{"compound": "ZrCl4/β-Ga2O3(010) adsorption system, bare surface", "system": "coverage 0.73 per nm², reacted: split into ZrCl3 (on Ga and O) and Cl (on Ga), 1 Zr-Cl bond opened", "method": "HSE06-D3//r2SCAN+rVV10", "remark": "not checked against measurements; the surface is metastable, as it has a lower form; other products may be lower", "E_ads for reactive adsorption from the gas phase (negative if exothermic) [eV]": -4.71}
{"compound": "W(NtBu)2(NMe2)2 adsorbed on bare W(110)", "system": "coverage 0.67 per nm², reacted: split into WC10H24N3 (on W) and C2H6N (on W), 1 W-N bond opened", "method": "vdW-DF2", "remark": "the same calculation in r2SCAN+rVV10 missed its lab check; other products may be lower", "E_ads for reactive adsorption from the gas phase (negative if exothermic) [eV]": -3.11}
{"compound": "SiMe4 adsorbed on bare AlN(10-10)", "system": "coverage 1.08 per nm², reacted: split into SiC3H9 (on Al and N) and CH3 (on Al), 1 Si-C bond opened", "method": "RPBE-D3//r2SCAN+rVV10", "remark": "not checked against measurements; other products may be lower", "E_ads for reactive adsorption from the gas phase (negative if exothermic) [eV]": -2.06}
{"compound": "Zr(NEtMe)4 adsorbed on α-cristobalite SiO2(101) with 4.9 single silanols per nm²", "system": "coverage 0.61 per nm², reacted: ZrC12H34N4 (with H2 from the surface, on O)", "method": "HSE06-D3//r2SCAN+rVV10", "remark": "the same calculation in r2SCAN+rVV10 missed its lab check; other products may be lower", "E_ads for reactive adsorption from the gas phase (negative if exothermic) [eV]": -2.91}